At the DFT-r2SCAN level, trigonal Co(OH)2 in P-3m1 shows a max. atomic moment of 2.60 μB and a saturation magnetization of 0.00 T.

At the r²SCAN+U level, triclinic LiV(PO4)F2 in P-1 (remark: the magnetic order is undecided) shows a max. atomic moment of 0.80 μB, a saturation magnetization of 0.09 T and an E(lowest non-FM order) − E(FM) of 0.0 meV per magnetic atom.

According to r²SCAN+U+rVV10, rhombohedral NaTi2Cl6 in R3 (remark: the magnetic order is undecided) has a max. atomic moment of 1.24 μB, a saturation magnetization of 0.17 T and an E(lowest non-FM order) − E(FM) of -0.2 meV per magnetic atom.

According to r²SCAN+U+rVV10, orthorhombic RbNiMoCl6 in P2221 has a max. atomic moment of 2.07 μB, a saturation magnetization of 0.00 T and an E(lowest non-FM order) − E(FM) of -108 meV per magnetic atom.

At the r²SCAN+U+rVV10 level, triclinic NiV(OH)6 in P1 shows a max. atomic moment of 1.69 μB, a saturation magnetization of 0.00 T and an E(lowest non-FM order) − E(FM) of -5 meV per magnetic atom.

At the DFT-r2SCAN level, orthorhombic ScTi2Se4 in Cmmm shows a max. atomic moment of 1.02 μB, a saturation magnetization of 0.00 T, a magnitude of the spin polarisation of the Fermi-level density of states of 0.0 % and an E(lowest non-FM order) − E(FM) of -62.9 meV per magnetic atom.

According to DFT-r2SCAN, hexagonal MnPdSi in P-62m has a max. atomic moment of 3.65 μB and a magnitude of the spin polarisation of the Fermi-level density of states of 37 %.

At the r²SCAN+U+rVV10 level, trigonal NaVWCl6 in P312 shows a max. atomic moment of 2.41 μB and a saturation magnetization of 0.00 T.